DFT results

optB88-vdW gives ordered Mg<sub>0.5</sub>Cd<sub>0.5</sub>O [Pmmn] a formation energy per atom of -2.3 eV atom⁻¹. DFT-r2SCAN gives AlIn<sub>5</sub>N<sub>3</sub>As<sub>3</sub> [P3m1] a formation energy per atom of -0.1 eV atom⁻¹. r2SCAN+D3(BJ) predicts that Al<sub>2</sub>CdGeSbAs<sub>3</sub> [Cm] (remark: doubtful: it includes the strain energy of another functional's geometry) has a formation energy per atom of -0.3 eV atom⁻¹. SCAN+rVV10 predicts that ordered In<sub>0.25</sub>Al<sub>0.75</sub>As<sub>0.5</sub>Sb<sub>0.5</sub> [Cm] has a formation energy per atom of -0.3 eV atom⁻¹. DFT (LDA) gives ordered In<sub>0.25</sub>Al<sub>0.75</sub>P<sub>0.75</sub>Sb<sub>0.25</sub> [P3m1] a formation energy per atom of -0.4 eV atom⁻¹. MACE-MPA-0 (machine-learned potential) gives BaCaGe2O6 [Fm-3m] a formation energy per atom of -2.2 eV atom⁻¹. r2SCAN+rVV10 gives In<sub>2</sub>Si<sub>4</sub>O<sub>11</sub> [P-1] a formation energy per atom of -2.5 eV atom⁻¹. DFT (LDA) predicts that Zr<sub>3</sub>S<sub>4</sub>Se<sub>2</sub> [P3m1] (remark: doubtful: it includes the strain energy of another functional's geometry) has a formation energy per atom of -1.6 eV atom⁻¹. SCAN+rVV10 predicts that fluorite-type stannic oxide has a formation energy per atom of -1.7 eV atom⁻¹. When SnO2 (tetragonal, P42/mnm) is measured, the formation enthalpy is -580.7 kJ/mol (298 K). DFT (LDA) gives α-tantalum hemicarbide [P-3m1] (remark: doubtful: it includes the strain energy of another functional's geometry) a formation energy per atom of -0.6 eV atom⁻¹. As measured, Ta2C (P-3m1) has a formation enthalpy of -210 kJ/mol, or -0.72 eV/atom (298.15 K). DFT-r2SCAN gives In<sub>2</sub>PBi [I-42d] a formation energy per atom of -0.2 eV atom⁻¹. TM gives RuIrMoW [Pmmm] a formation energy per atom of -0.1 eV atom⁻¹. DFT-PBEsol predicts that Cu<sub>9</sub>Pd<sub>2</sub>Li [P-3m1] has a formation energy per atom of -0.1 eV atom⁻¹. DFT-PBEsol gives Zn<sub>2</sub>CdBe<sub>2</sub>Te<sub>5</sub> [R3m] a formation energy per atom of -0.3 eV atom⁻¹. vdW-DF3-opt2 gives PdNb2Te6 [C2/m] a formation energy per atom of -0.4 eV atom⁻¹. DFT-PBEsol gives Cd<sub>2</sub>BeS<sub>3</sub> [P3m1] a formation energy per atom of -0.7 eV atom⁻¹.